Simulation summary

## monoclinic zirconia, titanium-magnesium pair (Ti_Zr–Mg_Zr), minimum-energy configuration at every charge state
DD-r²SCAN results
remark: not checked against measurements
minimum principal component of the elastic dipole tensor, charge state -2, Fermi level at the valence band maximum (positive for expansion): -12.7 eV
elastic dipole tensor, middle principal component, q = -2, EF at VBM, positive if the defect expands the lattice: -5.0 eV
largest principal elastic dipole component, q = -2, Fermi level referenced to and set at the VBM (positive sign for lattice dilation): 0.3 eV

## the reaction Al(CH3CH(CH2)CH3)2* + CuI* → Al(CH3CH(CH2)CH3)2I* + Cu* on Al/Cu-terminated θ-CuAl2(101)
rev-vdW-DF2 results
remark: this method missed its lab check; only an estimate, as no saddle converged
barrier height from the separately adsorbed reactants: 0.24 eV

## clean Pt(111), reaction Co(C5H5)(CO)* → Co(C5H5)* + CO* (further dissociation; following CoCp(CO)2 → Co(C5H5)(CO)* + CO*; the grafted Co is bonded to three Pt of the surface), 1.07 nm² surface cell
transition-state theory on RPBE//r²SCAN+rVV10 results
remark: not checked against measurements; its electronic state is in doubt
log10 kIS→TS (k in s⁻¹, IS = start of the path) at 100 °C: 8.6
log10 kIS→TS (k in s⁻¹, IS = start of the path) at 200 °C: 9.6
log10 kIS→TS (k in s⁻¹, IS = start of the path) at 300 °C: 10.2
log10 kIS→TS (k in s⁻¹, IS = start of the path) at 400 °C: 10.6

## F-covered α-cristobalite SiO2(101) (4.9 F atoms/nm²), one impact of a neutral 25 eV Ar atom, normal incidence, aim point 0.1 Å from the highest-lying Si, line–atom distances 0.72 Å (F, 1.3 Å above top) and 0.10 Å (Si, 0.1 Å below top), 0 K slab, depth = distance below the highest host atom, negative when above
r²SCAN molecular dynamics results
remark: one trajectory, not a mean
ΔE_pot at 1.2 fs: -0.01 eV
ΔE_pot at 7.1 fs: 0.13 eV
ΔE_pot at 13 fs: 1.72 eV
ΔE_pot at 20.4 fs: 7.91 eV
ΔE_pot at 30.8 fs: 4.69 eV
ΔE_pot at 44.4 fs: 10.48 eV

## clean GaAs(110), C atom (bonded to H and 2 O) of intact adsorbed HCOOH, coverage 0.74 × 10¹⁴ cm⁻²
r²SCAN+rVV10 results
bonded C–H distance: 1.09 Å
smallest bond length d(C–O): 1.22 Å
maximum bond distance r_max(C–O): 1.30 Å
height h above the top non-H atom of the adsorbate-free slab: 2.0 Å

## CH4* → CH3* + H* on Ir(100)
optB88-vdW//rev-vdW-DF2 results
remark: the same calculation in rev-vdW-DF2 missed its lab check
ETS − EIS, with the adsorbed reactant as initial state: 0.46 eV
TS energy vs. gas-phase reactant: 0.27 eV

## Ag [Fm-3m], free-standing 2.29 nm diameter [110] nanowire, 69 atoms per repeat
DFT-r2SCAN results
remark: this method missed its lab check on elements' work functions
work function Φ: 4.24 eV

## amorphous In-Ga-Zn-O (In:Ga:Zn = 5:1:6), Zn atom (bonded to 4 O; 2.53 Å from the defect) at interstitial H (charge +1; as a hydroxyl; nearest metals In at 2.4 Å, Zn at 2.5 Å, In at 2.6 Å, In at 2.7 Å and In at 3.0 Å)
DFT-r2SCAN results
remark: such values missed their lab check; a learned potential made the glass
nuclear quadrupole coupling constant C_Q of ⁶⁷Zn: 16.2 MHz
electric-field-gradient (EFG) asymmetry η: 0.55

## amorphous LaAlO3, reaction La-O + H2 → La-H + H-O of one molecule with one La-O bond, at one 2.4 Å bond picked for a low transition state, with the attacked La bonded to 7 O, and the leaving O to 1 Al and 2 La at angles of 102° and 125° to the bond
PBE0-D3(BJ) on r²SCAN+rVV10 geometries results
remark: barely checked against measurements; a learned potential made the glass; probably about 0.2 eV too low, to judge by coupled cluster on molecules; the search is unsure in glasses with a metal
ETS (vs. free gas + empty glass): 0.37 eV
energy barrier relative to the most stable pre-reaction complex at the bond: 0.17 eV

## amorphous indium gallium oxide with an atomic In:Ga ratio of 1:2, O atom (bonded to 1 In and 2 Ga; 3.50 Å from the defect) at interstitial H (charge +1; as a hydroxyl; nearest metals Ga at 2.5 Å, In at 2.9 Å, In at 2.9 Å, Ga at 3.0 Å and Ga at 3.2 Å)
DFT-r2SCAN results
remark: such values missed their lab check; a learned potential made the glass; the structure isn't a minimum in HSE06
¹⁷O C_Q: 4.85 MHz
electric-field-gradient (EFG) asymmetry η: 0.74

## gas-phase dissociative electron attachment e⁻ + Zr(OMe)4(SMe2) → Zr(OMe)3(SMe2) + OCH3⁻
r²SCAN-D4//ωB97X-D3(BJ) results
remark: not checked against measurements
reaction threshold energy from thermochemistry at 0 K: 3.19 eV

## Ta substituting for Al at the Σ5 (310)[001] symmetric tilt grain boundary in CsCl-type IrAl, one solute atom per 0.85 nm²
DFT-PBEsol results
remark: not checked against measurements
Rice-Wang change in work of separation per solute atom, solute left in its as-cleaved position (negative if embrittling): 1.01 eV

## Zr at the coincidence interface of Mo(110) with Ta-terminated WC-type TaN(0001), one solute atom per 1.05 nm², matched at 15:14 surface cells, rotated by 0.4°, TaN strained by 1.4% and -0.7%
DFT-PBEsol results
remark: the same calculation in r2SCAN missed its lab check; an idealized interface, with no sites tried inside the TaN
Rice-Wang embrittlement energy per solute atom, signed negative for embrittlers and positive for cohesion enhancers, solute ending up on the Mo fracture surface: -1.10 eV

## amorphous In-Ga-Zn-O (In:Ga:Zn = 3:1:1), O atom (bonded to 2 In and 2 Zn; 3.19 Å from the defect) at interstitial H (charge -1; as H on metal; nearest metals Zn at 1.6 Å, Ga at 1.8 Å, In at 3.1 Å, In at 3.3 Å and In at 3.3 Å)
HSE06 on r²SCAN geometries results
remark: such values missed their lab check; a learned potential made the glass; usually not the lowest form at this charge; the sign means little, as η is near 1
¹⁷O C_Q: -3.30 MHz

## the reaction HfF4* + Si* → HfF3* + SiF* on Si-terminated HfSi(210) (axes b < c < a)
RPBE//rev-vdW-DF2 results
remark: the saddle is only one stage's, and another may be higher; the barrier may be too low, as DFT didn't follow the whole path; DFT didn't follow the whole path
barrier height from the separately adsorbed reactants: 1.00 eV

## the gas-phase abstraction Si(CH3)4 + Cl → Si(CH2)(CH3)3 + HCl
ωB97M-V//ωB97X-D3(BJ) results
remark: this method missed its lab check on activation energies; the saddle lies below the separated products
activation enthalpy at 298 K relative to the separated reactants on the doublet surface: -14.4 kJ/mol